Computed values

SevenNet-l3i5+D3(BJ) (machine-learned potential) gives CuAlNCl (P3m1) a lowest q = 0 optical phonon frequency ν_opt (minus sign if imaginary) of 77.66 1/cm. DFT-LDA predicts that a neutral B interstitial defect in PdCrO2 (C2/m) (32-atom cell, chemical potentials of the pure elements) has an energy of formation of 1.1 eV. GGA-PBE gives the (100) surface of Ni2Au (C2/m) (film thickness 13.1 Å) a work function φ of 5.1 eV. SevenNet-0 (machine-learned potential) predicts that a neutral Ge vacancy (site 2 of 2) in HfZrGe2O8 (C2) (24-atom cell, chemical potentials of the pure elements) has an energy of formation of 10.9 eV.